{"compound": "α-cristobalite SiO2(101) with 4.9 single silanols per nm²", "system": "band of the bend of OH bonded to Si (mixed with the motion of the slab's own bonds; 2 modes per cell) at the reacting site after the step O-MoCl4* + BEt3 → O-MoEtCl3* + BEt2Cl (earlier: MoCl5 binds at O-H and loses Cl as HCl), 1.6 nm² cell", "method": "DFT (PBEsol)", "remark": "such values missed their lab check in r2SCAN+rVV10; the product may have lower forms; less sure, as it couples to atoms that were held", "intensity-weighted mean harmonic frequency [cm^-1]": 857}
{"compound": "HfO2(-111) (monoclinic, clean surface)", "system": "band of the rock of CH3 bonded to Si (mixed with the antisymmetric Si-C stretch of CH3 bonded to Si; the 3rd highest in wavenumber of 3 such; 3 modes per cell) at the reacting site after the step SiMe3Cl → SiMe3* + Cl*, 1.3 nm² supercell", "method": "rev-vdW-DF2", "remark": "such values missed their lab check in r2SCAN+rVV10; the product may have lower forms", "intensity-weighted mean harmonic frequency [cm^-1]": 670}
{"compound": "β-Si3N4(0001) with 6.0 NH2 and 6.0 NH per nm²", "system": "band of the rock of NH2 bonded to Si (3 modes per cell) at the reacting site before the step N-H* + Si(nPr)(OMe)3 → N-Si(nPr)(OMe)2* + MeOH, 1.5 nm² cell", "method": "r2SCAN+rVV10", "remark": "such values missed their lab check in r2SCAN+rVV10", "intensity-weighted mean harmonic frequency [cm^-1]": 875, "harmonic vibrational frequency upon H-to-D isotopic substitution [cm^-1]": 697}
{"compound": "Si(100)-(2×1):H with one H bonded to each Si of every dimer", "system": "band of the C-N stretch of N bonded to C and Mo (mixed with the symmetric Mo-N stretch of N bonded to C and Mo; the highest in wavenumber of 3 such; one mode per cell) at the reacting site after the step Si-H* + Mo(NtBu)2(NMe2)2 → Si-Mo(NtBu)2(NMe2)* + HNMe2, 1.2 nm² supercell", "method": "r2SCAN+rVV10", "remark": "the product may have lower forms", "harmonic frequency [cm^-1]": 1251, "harmonic vibrational frequency upon H-to-D isotopic substitution [cm^-1]": 1246}